* MoOCl3* + Si* → MoOCl2* + SiCl* step on the (110) surface of Mo: optB88-vdW//rev-vdW-DF2 (remark: the same calculation in rev-vdW-DF2 missed its lab check) reaction barrier referenced to the separately adsorbed reactants 1.24 eV
* the reaction cyclo[CCH(O)CH2CHCHCH]* + O* → cyclo[CCH(O)CHCHCHCH]* + OH* on Ru(10-11): optB88-vdW//rev-vdW-DF2 (remark: the same calculation in rev-vdW-DF2 missed its lab check; a much lower path may exist) reaction barrier referenced to the separately adsorbed reactants 1.63 eV